Compound; Space group; Theory; Remark; Result
Br6KNdTl2; No. 146; HSE; 4f levels left out; theoretical band gap 4.72 eV
AgZn3; No. 25; r²SCAN; -; "unscreened plasma energy of free electrons 8.77 eV; least unscreened plasma energy over polarisations 8.70 eV; lowest plasmon 11.50 eV; plasmonic quality −ε1/ε2 at 633 nm 0.20; sunlight absorbed by an opaque piece 24 %; daylight through a 10 nm film 13 %"
Ag2Br2CsF; No. 11; r2SCAN+rVV10; -; "hole mass (at 4° from [10−1]) 1.3 m_e; hole mass (along b) 1.8 m_e; hole mass (at 3° from [101]) 2.1 m_e"
Cu3DyGa2; No. 191; r²SCAN; -; "quadrupole coupling size (Ga) 28.6 MHz; highest NQR line (Ga) 14.3 MHz"
F10OReSb; No. 65; r2SCAN+rVV10 shifted to the HSE06 gap; -; "refractive index at 589 nm (along a) 1.64; refractive index at 589 nm (along b) 1.58; refractive index at 589 nm (along c) 1.59"
Ga2Nd3Ni6; No. 229; r²SCAN; -; "permittivity at 633 nm (ε1) -15; permittivity at 633 nm (ε2) 26"
Cd4SSe2Te; No. 121; r2SCAN + spin-orbit coupling; -; r2SCAN gap with the coupling 1.01 eV
Ac4AuLiO8; No. 65; r²SCAN; -; "hole mass (along a) 3.5 m_e; hole mass (along c) 4.9 m_e; hole mass (along b) 5.7 m_e"
Bi2DyK3Se6; No. 12; HSE; 4f levels left out; theoretical least direct gap 2.57 eV
H2NaNpO4; No. 19; r2SCAN+U; -; magnetisation 0.26 T
FePdV6; No. 200; r²SCAN; -; "elastic constant (C11) 390 GPa; elastic constant (C12) 104 GPa; elastic constant (C44) 80.7 GPa"
YNiSi; Pnma; r²SCAN; -; "interband ε2 (3 eV) 12; interband ε2 (5 eV) 8.6"